Calculated properties

Formula, Space group, Theory, Formation energy [eV per atom], experiment
orthorhombic Pr₄GaGe₃, Pmm2, r2SCAN+rVV10, -0.92, -
Sr5As3Cl, P63/mcm, r2SCAN+rVV10, -1.67, -
SrCaP2, P-62m, r2SCAN, -1.27, -
cubic HfZrMo₂, Fm3̄m, r2SCAN, 0.09, -
NaGe2VO6, C2/c, r2SCAN, -2.10, -
monoclinic Pd₅Te₇, C2/m, r2SCAN, -0.25, -
trigonal Y₂ScN₃, P3̄m1, r2SCAN+rVV10, -2.06, -
cubic TbAgPd₆O₈, Pm3̄, r2SCAN, -1.08, -
rhombohedral ScVNi₂Sn₂, R3m, r2SCAN, -0.45, -
FeIr5, C2/m, r2SCAN, -0.05, -
rhombohedral KErTe₂, R3̄m, r2SCAN+rVV10, -1.64, -
wülfingite (Zn(OH)₂), -, HSE06+D3, -1.26, "formation enthalpy = -641.9 kJ/mol (single crystal, 298 K)"
orthorhombic RuB₄, Pmmn, r2SCAN, -0.09, -
orthorhombic BaRhSn₄, Pmma, r2SCAN, -0.42, -
orthorhombic KAgCd, Imm2, r2SCAN, -0.03, -
monoclinic Mg₂NbN₃, P2₁/c, HSE06, -1.09, -